At the HSE06+D3(BJ) level, V_S near the a-HfO2/1L-MoS2 interface (1.5 Å into monolayer MoS2 from interface 1, site bonded to 3 Mo) (remark: one site in one model; a nearby site is lower; a lower state of another sort isn't counted; a broken-symmetry spin state; this method missed its lab check) shows a transition level above valence band of monolayer MoS2 (0/-1) of 1.43 eV, a transition level below conduction band of monolayer MoS2 (0/-1) of 0.69 eV, a transition level above valence band of amorphous HfO2 (0/-1) of 2.25 eV, a transition level below conduction band of amorphous HfO2 (0/-1) of 3.30 eV, a transition level above valence band of monolayer MoS2 (-1/-2) of 1.99 eV and a transition level below conduction band of monolayer MoS2 (-1/-2) of 0.13 eV.
According to HISS, V_O near the a-Al2O3/1L-MoS2 interface (within a-Al2O3, 3.7 Å beyond interface 1, first shell of 3 Al) (remark: one site in one model; one charge is only metastable; includes a wider rearrangement of the stack; the defect moves or rebonds away from this site; not converged with the cell's size; a lower structure may be missing; the same calculation in HSE06 missed its lab check) has a transition level above valence band of monolayer MoS2 (+2/+1) of 4.10 eV and a transition level above valence band of monolayer MoS2 (+2/0) of 3.46 eV.